{"compound": "the gas-phase dissociative electron attachment e⁻ + Mg(vinyl)Cl → Mg(vinyl)⁻ + Cl", "method": "ωB97M-V//ωB97X-D3(BJ)", "remark": "not checked against measurements", "thermochemical threshold energy at 0 K [eV]": 3.95}
{"compound": "gas-phase reaction e + CF3CH2OCF2CHF2 → CF3CH2⁺ + CHF2CF2O⁻ + e (ion-pair formation, rearranged cation)", "system": "parent molecule: 1,1,2,2-tetrafluoroethyl 2,2,2-trifluoroethyl ether", "method": "ωB97M-V//ωB97X-D3(BJ)", "remark": "not checked against measurements", "thermochemical threshold energy at 0 K [eV]": 8.54}
{"compound": "gas-phase ion-pair formation e⁻ + RhCp(CO)(NMe3) → RhCp(CO)⁻ + NMe3⁺ + e⁻", "method": "ωB97M-V//ωB97X-D3(BJ)", "remark": "not checked against measurements", "thermochemical threshold energy at 0 K [eV]": 7.70}
{"compound": "formation of the ZrF3(C2H4)⁺/F⁻ ion pair in electron collisions with free ZrF4(C2H4) molecules", "method": "PBE0-D3(BJ)//ωB97X-D3(BJ)", "remark": "not checked against measurements", "thermochemical threshold energy at 0 K [eV]": 9.71}
{"compound": "gas-phase dissociative electron attachment e⁻ + GaCl(NMe3) → Ga(NMe3) + Cl⁻", "method": "CCSD(T)//ωB97X-D3(BJ)", "remark": "not checked against measurements", "thermochemical threshold energy at 0 K [eV]": 1.28}
{"compound": "reaction AlHF2(g) + e⁻ → AlF2⁻(g) + H(g)", "method": "r²SCAN-D4//ωB97X-D3(BJ)", "remark": "not checked against measurements", "thermochemical threshold energy at 0 K [eV]": 1.68}
{"compound": "gas-phase dissociative ionization e⁻ + Ni(CO)2(NCMe) → Ni(CO)2⁺ + MeCN + 2 e⁻", "system": "NCMe: acetonitrile", "method": "B2GP-PLYP-D3(BJ)//ωB97X-D3(BJ)", "remark": "not checked against measurements; the double hybrid and the other functionals disagree", "thermochemical threshold energy at 0 K [eV]": 10.34}
{"compound": "gas-phase negative ion formation via e⁻ + HfF4(OH2) → HfF3(OH2) + F⁻", "method": "r²SCAN-D4//ωB97X-D3(BJ)", "remark": "not checked against measurements", "thermochemical threshold energy at 0 K [eV]": 3.66}
{"compound": "formation of the HfCl2Br⁺/Cl⁻ ion pair in electron collisions with free HfCl3Br molecules", "method": "PBE0-D3(BJ)//ωB97X-D3(BJ)", "remark": "not checked against measurements", "thermochemical threshold energy at 0 K [eV]": 9.34}
{"compound": "the gas-phase dissociative electron attachment e⁻ + SiFBr2 → SiBr2⁻ + F", "method": "B2GP-PLYP-D3(BJ)//ωB97X-D3(BJ)", "remark": "not checked against measurements", "thermochemical threshold energy at 0 K [eV]": 3.21}
{"compound": "the gas-phase dissociative electron attachment e⁻ + GaHBr → GaH + Br⁻", "method": "B2GP-PLYP-D3(BJ)//ωB97X-D3(BJ)", "remark": "not checked against measurements", "thermochemical threshold energy at 0 K [eV]": -0.84}
{"compound": "dissociative electron capture by Sn(OAc) in the gas phase to form Sn⁻ and OAc", "method": "ωB97M-V//ωB97X-D3(BJ)", "remark": "not checked against measurements", "thermochemical threshold energy at 0 K [eV]": 2.99}